First-principles data

B-O bond-breaking step in the acid hydrolysis of borosilicate glass by aqueous H3O⁺ (cluster model BF2-OSi(OH)3), 3 extra explicit H2O, [etchant] = 1 M, associative pathway
functional: ωB97M-V/C-PCM//B3LYP-D4
remark: this method missed its lab check; the change with temperature is unreliable; rough, as its top isn't a saddle; a lower path may exist; probably too high, as the hydronium must stay beside the bond
decadic logarithm of the Eyring–Polanyi rate per bond in s⁻¹ at 80 °C with etchant at 1 mol dm⁻³: 2.4
decadic logarithm of the Eyring–Polanyi rate per bond in s⁻¹ at 160 °C with etchant at 1 mol dm⁻³: 2.6